Simulation summary

crystal, space group, method, remark, magnetic moment [μB/atom]
palmierite-type Ba3Nb2O8, R-3m, HSE06, -, 0.00
ScGeSe3, "Cmc21, #36", HSE06+D3, -, 0.00
Sr2HfS4, "Pbam, #55", r²SCAN+rVV10, -, 0.00
Ba4Fe4O11, "P1, #1", r2SCAN, -, 0.00
Ti2IrAl3, "P63/mmc, #194", r2SCAN, -, 0.39
Ca2CuZn2P3, "P63/mmc, #194", r²SCAN+rVV10, -, 0.00
cubic boron monoarsenide, "F-43m, #216", HSEsol, -, 0.00
chlorine(V) fluoride, "Cmc21, #36", r²SCAN+rVV10, -, 0.00
Mg2C3, C2/m, r2SCAN, -, 0.00
Ce2Rh4Pt2B, "I4/mmm, #139", r2SCAN, -, 0.00
Li2Co5GeB2, "P4/mbm, #127", r2SCAN, the magnetic order is undecided, 0.06
K2B12H12, Fm-3, r2SCAN, -, 0.00
Re2SeS3, P-1, r2SCAN, -, 0.00
Ag2F5, P-1, HSE06, -, 0.00
franklinite (ZFO), -, HSE06, -, 1.43
CaTiTeO6, "P312, #149", r2SCAN, -, 0.00